Formula	Case	Functional	Result
second TS of hydrolytic In–P bond scission by H2O in aqueous In(OH)2(H2O)-PH2 (a molecular model of InP)	no further explicit waters, etchant at 1 mol/L, hydrolysis; at this point: In-P breaks	B3LYP-D4/C-PCM	In–P_LG distance (LG: leaving group) 3.825 Å; imag. freq. (abs. value) 43 cm⁻¹
intermediate, acid hydrolysis of In-P in In(OH)2(H2O)-PH2 by H3O⁺ (aq), InP cluster model	3 further explicit waters, etchant at 1 mol/L, hydrolysis; at this point: with the bond whole and no new group other than water on the metal	B3LYP-D4/C-PCM	In–P_LG distance (LG: leaving group) 2.701 Å